(2×1)-reconstructed Si0.5Ge0.5(100) surface with each dimer atom terminated by one hydrogen atom, etch step H(g) → H (on the site's neighbour Si), with none of the surface's bonds parted (the first reaction of H• near the Si-Si back bond of (*Si)2SiH2; once the site has reacted with 1 H2), near the site: one Si that starts bonded to Si at 2.35, Si at 2.36, Si at 2.39 and Ge at 2.41 Å, 1.22 nm² cell; r2SCAN+rVV10 (remark: one random arrangement of the alloy); length of the new silicon–hydrogen bond in the reaction product 1.55 Å